Crystal & Space group & Theory & r2SCAN E$_{ads}$(H$_{2}$S, molecular) [eV] \\
\hline
L12 Ni$_{3}$Sn(111) slab & Pm$\bar{3}$m, no. 221 & r²SCAN & -0.45 \\
Ni$_{3}$N(11$\bar{2}$1) slab & P6$_{3}$22, no. 182 & r²SCAN & -1.20 \\